Simulation summary

TaAu2 (I4/mmm), compare: mixture
functional: LDA against the same mixture relaxed again
LDA energy relative to the mixture of competing phases: -12 meV atom⁻¹